Simulation summary

Compound & Symmetry & System & Theory & Total magnetization of the cell [Bohr magnetons] & Largest single-atom μ_orb (magnitude) [Bohr magnetons] \\
\hline
Ra2TeF2 & I4/mmm, #139 & As_Te, 1 in 5 & PBEsol+SOC & 0.985 & 0.191 \\